Within r2SCAN meta-GGA, an O atom (neighbours Ga at 1.84 Å (which has 3 O), Zn at 1.94 Å (4 O), In at 2.07 Å (5 O); 2.95 Å from the defect) at an O vacancy holding one H (charge 0; as H on metal; the missing O was bonded to 3 Ga; nearest metals Ga at 1.8 Å, Ga at 1.8 Å, Ga at 2.0 Å, Ga at 3.5 Å and Zn at 3.5 Å) in amorphous 1:3:2 indium-gallium-zinc oxide (remark: a learned potential made the glass; it may ionize in a larger cell; this form is never the stable one in HSE06) is found to have a Ns↑ − Ns↓ in the atom's PAW sphere of 0.006 electrons and a np↑ − np↓ within the atomic PAW sphere of 0.043 electrons. An In atom (neighbours O at 2.04, 2.08, 2.12, 2.20 and 2.24 Å; nearest metal In at 3.02 Å; 3.03 Å from the defect) at interstitial H (charge 0; as H on metal; nearest metals Zn at 1.7 Å, Zn at 1.7 Å, In at 3.0 Å, Ga at 3.3 Å and Zn at 3.7 Å) in amorphous In-Ga-Zn oxide (In:Ga:Zn = 5:1:6) was studied in HSE06 on r2SCAN geometries (remark: a learned potential made the glass; the structure isn't a minimum in HSE06; this form is never the stable one in HSE06), where its Ns↑ − Ns↓ in the atom's PAW sphere equals -0.002 electrons, its np↑ − np↓ within the atomic PAW sphere equals -0.001 electrons and its atomic d spin population ρd within the PAW radius equals 0.000 electrons. Within HSE06 on r2SCAN geometries, a Zn atom (neighbours O at 1.98, 2.01 and 2.09 Å; nearest metal Zn at 2.73 Å; 1.57 Å from the defect) with the most spin in its sphere at an O vacancy (charge +1; the missing O was bonded to 1 Ga and 2 Zn; nearest metals Zn at 1.6 Å, Zn at 2.0 Å, Ga at 2.8 Å, Ga at 3.2 Å and Ga at 3.4 Å) in amorphous Ga-Zn oxide (Ga:Zn = 1:1) (remark: a learned potential made the glass; this form is never the stable one in HSE06) is found to have a Ns↑ − Ns↓ in the atom's PAW sphere of 0.142 electrons, a np↑ − np↓ within the atomic PAW sphere of 0.073 electrons and an atomic d spin population ρd within the PAW radius of -0.005 electrons. An In atom (neighbours O at 2.10, 2.11, 2.12, 2.18 and 2.29 Å; nearest metal Ga at 3.22 Å; 3.1 Å from the defect) at an O vacancy (charge +1; the missing O was bonded to 1 In and 2 Ga; nearest metals In at 2.1 Å, Ga at 2.3 Å, Ga at 2.4 Å, In at 3.1 Å and Ga at 3.5 Å) in indium gallium oxide (amorphous, 1 In per 2 Ga) was studied in LAK on r2SCAN geometries (remark: a learned potential made the glass; this form is never the stable one in HSE06), where its Ns↑ − Ns↓ in the atom's PAW sphere equals 0.004 electrons, its np↑ − np↓ within the atomic PAW sphere equals 0.000 electrons and its atomic d spin population ρd within the PAW radius equals 0.001 electrons. Within HSE06 on r2SCAN geometries, an H atom (neighbours Zn at 1.66 Å (which has 4 O); nearest O at 2.10 and 2.19 Å) at interstitial H (charge 0; as H on metal; nearest metals Zn at 1.7 Å, Ga at 2.2 Å, Ga at 2.7 Å, In at 2.9 Å and Zn at 3.2 Å) in a-InGaZnO4 cooled at a rate of 3 × 10¹² K/s (remark: a learned potential made the glass; this form is never the stable one in HSE06) is found to have a Ns↑ − Ns↓ in the atom's PAW sphere of 0.227 electrons. Within LAK on r2SCAN geometries, an O atom (neighbours Zn at 1.94 Å (which has 4 O), Zn at 1.95 Å (4 O), In at 2.10 Å (5 O), In at 2.38 Å (6 O); 2.38 Å from the defect) at interstitial H (charge 0; as H on metal; nearest metals Zn at 2.0 Å, In at 2.2 Å, Zn at 2.6 Å, In at 2.8 Å and In at 3.1 Å) in amorphous 4:1:1 indium-gallium-zinc oxide (remark: a learned potential made the glass; the structure isn't a minimum in HSE06; this form is never the stable one in HSE06) is found to have a Ns↑ − Ns↓ in the atom's PAW sphere of 0.003 electrons and a np↑ − np↓ within the atomic PAW sphere of 0.105 electrons. An In atom (neighbours O at 2.08, 2.13, 2.14, 2.25, 2.27 and 2.33 Å; nearest metal Ga at 3.18 Å; 4.26 Å from the defect) at an O vacancy holding one H (charge 0; as H on metal; the missing O was bonded to 1 In and 2 Ga; nearest metals In at 1.8 Å, Ga at 1.9 Å, Ga at 2.4 Å, Zn at 2.8 Å and In at 3.0 Å) in amorphous 2:3:1 indium-gallium-zinc oxide was studied in LAK on r2SCAN geometries (remark: a learned potential made the glass; this form is never the stable one in HSE06), where its Ns↑ − Ns↓ in the atom's PAW sphere equals 0.002 electrons, its np↑ − np↓ within the atomic PAW sphere equals 0.002 electrons and its atomic d spin population ρd within the PAW radius equals 0.001 electrons. Within LAK on r2SCAN geometries, an In atom (neighbours O at 2.10, 2.13, 2.15, 2.16 and 2.18 Å; nearest metal Ga at 2.99 Å; 3.16 Å from the defect) at interstitial H (charge 0; as H on metal; nearest metals Zn at 1.7 Å, Zn at 1.7 Å, Ga at 2.7 Å, Zn at 3.1 Å and In at 3.2 Å) in amorphous In-Ga-Zn oxide (In:Ga:Zn = 1:1:2) (remark: a learned potential made the glass; the structure isn't a minimum in HSE06; this form is never the stable one in HSE06) is found to have a Ns↑ − Ns↓ in the atom's PAW sphere of -0.002 electrons, a np↑ − np↓ within the atomic PAW sphere of -0.003 electrons and an atomic d spin population ρd within the PAW radius of 0.001 electrons. Within HSE06 on r2SCAN geometries, a Ga atom (neighbours O at 1.81, 1.85, 1.91 and 1.98 Å; nearest metal Zn at 2.95 Å; 2.09 Å from the defect) at an O vacancy (charge +1; the missing O was bonded to 2 Ga and 1 Zn; nearest metals Ga at 1.8 Å, Ga at 2.1 Å, Zn at 2.4 Å, Ga at 2.8 Å and Ga at 3.2 Å) in gallium zinc oxide (amorphous, 5 Ga per 1 Zn) (remark: a learned potential made the glass; this form is never the stable one in HSE06) is found to have a Ns↑ − Ns↓ in the atom's PAW sphere of 0.008 electrons, a np↑ − np↓ within the atomic PAW sphere of 0.006 electrons and an atomic d spin population ρd within the PAW radius of 0.004 electrons. Within r2SCAN meta-GGA, an In atom (neighbours O at 2.09, 2.12, 2.13, 2.15 and 2.18 Å; nearest metal Zn at 3.03 Å; 6.41 Å from the defect) at an O vacancy holding one H (charge 0; as H on metal; the missing O was bonded to 1 In and 2 Zn; nearest metals Zn at 1.8 Å, Zn at 2.0 Å, In at 2.1 Å, In at 3.2 Å and Zn at 3.3 Å) in amorphous In-Zn oxide (In:Zn = 1:2) (remark: a learned potential made the glass; it may ionize in a larger cell; this form is never the stable one in HSE06) is found to have a Ns↑ − Ns↓ in the atom's PAW sphere of 0.005 electrons, a np↑ − np↓ within the atomic PAW sphere of 0.002 electrons and an atomic d spin population ρd within the PAW radius of 0.001 electrons. An O atom (neighbours Zn at 1.90 Å (which has 3 O), Zn at 1.96 Å (4 O), Zn at 2.07 Å (4 O), In at 2.23 Å (6 O); 2.18 Å from the defect) at an O vacancy (charge +1; the missing O was bonded to 1 In and 3 Zn; nearest metals Zn at 1.9 Å, Zn at 2.0 Å, Zn at 2.1 Å, In at 2.2 Å and Zn at 3.1 Å) in indium zinc oxide (amorphous, 1 In per 3 Zn) was studied in HSE06 on r2SCAN geometries (remark: a learned potential made the glass; it may ionize in a larger cell; this form is never the stable one in HSE06), where its Ns↑ − Ns↓ in the atom's PAW sphere equals 0.005 electrons and its np↑ − np↓ within the atomic PAW sphere equals 0.049 electrons. An H atom (neighbours Zn at 1.85 Å (which has 4 O), Zn at 1.89 Å (5 O); nearest O at 2.27 and 2.36 Å) with the most spin in its sphere at interstitial H (charge 0; as H on metal; nearest metals Zn at 1.8 Å, Zn at 1.9 Å, Zn at 2.4 Å, In at 2.6 Å and In at 2.9 Å) in indium zinc oxide (amorphous, 2 In per 1 Zn) was studied in HSE06 on r2SCAN geometries (remark: a learned potential made the glass; the structure isn't a minimum in HSE06; this form is never the stable one in HSE06), where its Ns↑ − Ns↓ in the atom's PAW sphere equals 0.239 electrons. An In atom (neighbours O at 2.10, 2.10, 2.15, 2.29 and 2.52 Å; nearest metal Ga at 2.90 Å; 4.45 Å from the defect) at an O vacancy holding one H (charge 0; as H on metal; the missing O was bonded to 1 In, 1 Ga and 1 Zn; nearest metals In at 2.0 Å, Zn at 2.1 Å, Ga at 2.5 Å, Ga at 3.2 Å and Zn at 3.5 Å) in amorphous 1:2:1 indium-gallium-zinc oxide was studied in LAK on r2SCAN geometries (remark: a learned potential made the glass; this form is never the stable one in HSE06), where its Ns↑ − Ns↓ in the atom's PAW sphere equals 0.043 electrons, its np↑ − np↓ within the atomic PAW sphere equals 0.050 electrons and its atomic d spin population ρd within the PAW radius equals 0.012 electrons. An In atom (neighbours O at 2.10, 2.15, 2.17, 2.20, 2.21 and 2.21 Å; nearest metal Zn at 2.93 Å; 4.2 Å from the defect) at interstitial H (charge 0; as H on metal; nearest metals Zn at 1.7 Å, In at 2.6 Å, In at 2.7 Å, Zn at 3.0 Å and Ga at 3.0 Å) in amorphous In-Ga-Zn oxide (In:Ga:Zn = 3:1:2) was studied in LAK on r2SCAN geometries (remark: a learned potential made the glass; the structure isn't a minimum in HSE06; this form is never the stable one in HSE06), where its Ns↑ − Ns↓ in the atom's PAW sphere equals 0.001 electrons, its np↑ − np↓ within the atomic PAW sphere equals 0.002 electrons and its atomic d spin population ρd within the PAW radius equals 0.002 electrons. Within HSE06 on r2SCAN geometries, a Ga atom (neighbours O at 1.83, 1.85 and 1.94 Å; nearest metal Ga at 3.06 Å; 1.91 Å from the defect) with the most spin in its sphere at an O vacancy (charge +1; the missing O was bonded to 3 Ga; nearest metals Ga at 1.9 Å, Ga at 2.2 Å, Ga at 2.6 Å, Ga at 2.7 Å and Ga at 2.9 Å) in amorphous form of Ga2O3 (remark: a learned potential made the glass; this form is never the stable one in HSE06) is found to have a Ns↑ − Ns↓ in the atom's PAW sphere of 0.154 electrons, a np↑ − np↓ within the atomic PAW sphere of 0.113 electrons and an atomic d spin population ρd within the PAW radius of 0.005 electrons. An In atom (neighbours O at 2.08, 2.09, 2.18, 2.27, 2.27 and 2.27 Å; H at 2.35 Å; nearest metal In at 3.16 Å; 2.35 Å from the defect) at interstitial H (charge 0; as H on metal; nearest metals In at 2.3 Å, Ga at 2.3 Å, In at 2.4 Å, Ga at 2.4 Å and Ga at 2.9 Å) in amorphous 2:2:1 indium-gallium-zinc oxide was studied in r2SCAN meta-GGA (remark: a learned potential made the glass; this form is never the stable one in HSE06), where its Ns↑ − Ns↓ in the atom's PAW sphere equals -0.005 electrons, its np↑ − np↓ within the atomic PAW sphere equals -0.004 electrons and its atomic d spin population ρd within the PAW radius equals 0.003 electrons. Within HSE06 on r2SCAN geometries, an H atom (neighbours Zn at 1.68 Å (which has 3 O), Zn at 1.85 Å (4 O); nearest O at 2.51 and 2.54 Å) with the most spin in its sphere at interstitial H (charge 0; as H on metal; nearest metals Zn at 1.7 Å, Zn at 1.9 Å, Ga at 2.9 Å, Zn at 3.6 Å and Ga at 3.7 Å) in gallium zinc oxide (amorphous, 1 Ga per 2 Zn) (remark: a learned potential made the glass; the structure isn't a minimum in HSE06; this form is never the stable one in HSE06) is found to have a Ns↑ − Ns↓ in the atom's PAW sphere of 0.210 electrons. An O atom (neighbours In at 2.10 Å (which has 4 O), In at 2.24 Å (6 O), In at 2.42 Å (6 O), In at 2.50 Å (6 O); 3.35 Å from the defect) at an O vacancy (charge +1; the missing O was bonded to 4 In; nearest metals In at 2.1 Å, In at 2.2 Å, In at 2.6 Å, In at 2.6 Å and In at 3.7 Å) in amorphous 3:1:1 indium-gallium-zinc oxide was studied in r2SCAN meta-GGA (remark: a learned potential made the glass; it may ionize in a larger cell; this form is never the stable one in HSE06), where its Ns↑ − Ns↓ in the atom's PAW sphere equals 0.004 electrons and its np↑ − np↓ within the atomic PAW sphere equals 0.049 electrons. An O atom (neighbours Ga at 1.84 Å (which has 3 O), Ga at 1.92 Å (4 O), In at 2.12 Å (6 O); 2.73 Å from the defect) at an O vacancy (charge +1; the missing O was bonded to 3 In and 1 Ga; nearest metals Ga at 1.8 Å, In at 2.3 Å, In at 2.6 Å, In at 2.7 Å and In at 3.7 Å) in amorphous 3:2:1 indium-gallium-zinc oxide was studied in LAK on r2SCAN geometries (remark: a learned potential made the glass; this form is never the stable one in HSE06), where its Ns↑ − Ns↓ in the atom's PAW sphere equals 0.008 electrons and its np↑ − np↓ within the atomic PAW sphere equals 0.053 electrons. Within r2SCAN meta-GGA, a Zn atom (neighbours O at 1.91, 1.98, 1.99 and 2.00 Å; nearest metal In at 2.99 Å; 2.2 Å from the defect) at an O vacancy (charge +1; the missing O was bonded to 2 Ga and 1 Zn; nearest metals Ga at 1.8 Å, Ga at 1.9 Å, Zn at 2.2 Å, Zn at 3.6 Å and Zn at 3.7 Å) in amorphous 1:4:1 indium-gallium-zinc oxide (remark: a learned potential made the glass; this form is never the stable one in HSE06) is found to have a Ns↑ − Ns↓ in the atom's PAW sphere of -0.002 electrons, a np↑ − np↓ within the atomic PAW sphere of -0.001 electrons and an atomic d spin population ρd within the PAW radius of 0.009 electrons. Within HSE06 on r2SCAN geometries, an O atom (neighbours Ga at 1.84 Å (which has 3 O), Ga at 1.93 Å (5 O), Zn at 2.10 Å (4 O), Zn at 2.17 Å (4 O); 2.33 Å from the defect) at an O vacancy (charge +1; the missing O was bonded to 1 Ga and 3 Zn; nearest metals Ga at 1.7 Å, Zn at 1.9 Å, Zn at 2.5 Å, Zn at 2.7 Å and Ga at 3.2 Å) in gallium zinc oxide (amorphous, 1 Ga per 5 Zn) (remark: a learned potential made the glass; this form is never the stable one in HSE06) is found to have a Ns↑ − Ns↓ in the atom's PAW sphere of 0.007 electrons and a np↑ − np↓ within the atomic PAW sphere of 0.065 electrons. An H atom (neighbours Ga at 1.63 Å (which has 3 O), In at 2.19 Å (4 O); nearest O at 2.57 and 2.79 Å) at an O vacancy holding one H (charge 0; as H on metal; the missing O was bonded to 1 In and 2 Ga; nearest metals In at 1.9 Å, Ga at 2.0 Å, Ga at 2.3 Å, Ga at 3.2 Å and Ga at 3.6 Å) in indium gallium oxide (amorphous, 1 In per 5 Ga) was studied in HSE06 on r2SCAN geometries (remark: a learned potential made the glass; this form is never the stable one in HSE06), where its Ns↑ − Ns↓ in the atom's PAW sphere equals 0.044 electrons. Within r2SCAN meta-GGA, an O atom (neighbours Ga at 1.84 Å (which has 3 O), Ga at 1.89 Å (4 O), In at 2.18 Å (6 O); 3.28 Å from the defect) at an O vacancy (charge +1; the missing O was bonded to 1 Ga and 2 Zn; nearest metals Ga at 1.8 Å, Zn at 2.0 Å, Zn at 2.8 Å, Zn at 3.0 Å and Zn at 3.3 Å) in amorphous 2:1:1 indium-gallium-zinc oxide (remark: a learned potential made the glass; this form is never the stable one in HSE06) is found to have a Ns↑ − Ns↓ in the atom's PAW sphere of 0.005 electrons and a np↑ − np↓ within the atomic PAW sphere of 0.054 electrons. A Zn atom (neighbours O at 1.94, 1.95 and 2.06 Å; nearest metal Zn at 2.71 Å; 1.71 Å from the defect) at an O vacancy (charge +1; the missing O was bonded to 1 In and 2 Zn; nearest metals Zn at 1.6 Å, Zn at 1.7 Å, Zn at 2.7 Å, In at 3.0 Å and In at 3.1 Å) in amorphous 1:1:4 indium-gallium-zinc oxide was studied in HSE06 on r2SCAN geometries (remark: a learned potential made the glass; it may ionize in a larger cell; this form is never the stable one in HSE06), where its Ns↑ − Ns↓ in the atom's PAW sphere equals 0.056 electrons, its np↑ − np↓ within the atomic PAW sphere equals 0.049 electrons and its atomic d spin population ρd within the PAW radius equals 0.013 electrons. Within LAK on r2SCAN geometries, an O atom (neighbours In at 2.04 Å (which has 5 O), In at 2.07 Å (3 O), In at 2.13 Å (5 O); 2.86 Å from the defect) at an O vacancy (charge +1; the missing O was bonded to 1 In and 2 Zn; nearest metals In at 1.7 Å, Zn at 2.1 Å, Zn at 2.7 Å, In at 3.6 Å and In at 3.6 Å) in indium zinc oxide (amorphous, 5 In per 1 Zn) (remark: a learned potential made the glass; this form is never the stable one in HSE06) is found to have a Ns↑ − Ns↓ in the atom's PAW sphere of 0.005 electrons and a np↑ − np↓ within the atomic PAW sphere of 0.055 electrons. An O atom (neighbours Ga at 1.82 Å (which has 4 O), Ga at 1.89 Å (3 O), Zn at 1.99 Å (4 O); 2.87 Å from the defect) at an O vacancy holding one H (charge 0; as H on metal; the missing O was bonded to 2 Ga and 1 Zn; nearest metals Ga at 1.8 Å, Ga at 2.1 Å, Zn at 2.4 Å, Ga at 3.6 Å and Ga at 3.6 Å) in gallium zinc oxide (amorphous, 2 Ga per 1 Zn) was studied in LAK on r2SCAN geometries (remark: a learned potential made the glass; it may ionize in a larger cell; this form is never the stable one in HSE06), where its Ns↑ − Ns↓ in the atom's PAW sphere equals 0.013 electrons and its np↑ − np↓ within the atomic PAW sphere equals 0.040 electrons. An O atom (neighbours Zn at 1.96 Å (which has 3 O), Zn at 2.00 Å (3 O), Zn at 2.08 Å (4 O), In at 2.46 Å (6 O), In at 2.63 Å (6 O); 2.84 Å from the defect) with the most spin in its sphere at an O vacancy (charge +1; the missing O was bonded to 4 Zn; nearest metals Zn at 1.8 Å, Zn at 1.9 Å, Zn at 2.0 Å, Zn at 2.5 Å and Zn at 3.2 Å) in indium zinc oxide (amorphous, 1 In per 5 Zn) was studied in HSE06 on r2SCAN geometries (remark: a learned potential made the glass; this form is never the stable one in HSE06), where its Ns↑ − Ns↓ in the atom's PAW sphere equals 0.007 electrons and its np↑ − np↓ within the atomic PAW sphere equals 0.092 electrons. A Ga atom (neighbours O at 1.82, 1.86, 1.94 and 2.20 Å; nearest metal Zn at 2.92 Å; 1.7 Å from the defect) at an O vacancy (charge +1; the missing O was bonded to 1 In and 2 Ga; nearest metals Ga at 1.7 Å, Ga at 1.9 Å, In at 2.6 Å, Ga at 3.1 Å and Zn at 3.4 Å) in amorphous In-Ga-Zn oxide (In:Ga:Zn = 2:1:2) was studied in HSE06 on r2SCAN geometries (remark: a learned potential made the glass; this form is never the stable one in HSE06), where its Ns↑ − Ns↓ in the atom's PAW sphere equals 0.046 electrons, its np↑ − np↓ within the atomic PAW sphere equals 0.064 electrons and its atomic d spin population ρd within the PAW radius equals 0.011 electrons. A Zn atom (neighbours O at 2.00, 2.02 and 2.06 Å; nearest metal Zn at 2.72 Å; 2.1 Å from the defect) at an O vacancy (charge +1; the missing O was bonded to 1 Ga and 3 Zn; nearest metals Zn at 1.8 Å, Zn at 2.1 Å, Zn at 2.3 Å, Ga at 2.7 Å and Zn at 2.9 Å) in amorphous 1:3:6 indium-gallium-zinc oxide was studied in r2SCAN meta-GGA (remark: a learned potential made the glass; this form is never the stable one in HSE06), where its Ns↑ − Ns↓ in the atom's PAW sphere equals 0.069 electrons, its np↑ − np↓ within the atomic PAW sphere equals 0.059 electrons and its atomic d spin population ρd within the PAW radius equals 0.002 electrons.